First-principles data

Calculations on Ba3Cu (space group #123) with r²SCAN yield an interband part of Im ε(ω) at a photon energy of 0.5 eV of 43, an interband part of Im ε(ω) at a photon energy of 0.75 eV of 26, an interband part of Im ε(ω) at a photon energy of 1 eV of 21, an interband part of Im ε(ω) at a photon energy of 1.25 eV of 17, an interband part of Im ε(ω) at a photon energy of 1.5 eV of 12 and an interband part of Im ε(ω) at a photon energy of 2 eV of 10.